Computed values

crystal, space group, functional, remark, electronic part of the thermal conductivity at 300 K derived from the electrical resistivity via the W–F law [W/m·K], bulk modulus divided by modulus of rigidity, compressional wave velocity [km/s], transverse speed of sound [km/s], average sound velocity [km/s], Debye characteristic temperature [K], κ_min [W/m·K]
Li3Hg, Fm-3m, DFT (r2SCAN), "metallic, and in good metals electrons carry most of the heat", 36, 3.16, 2.69, 1.27, 1.43, 164, 0.44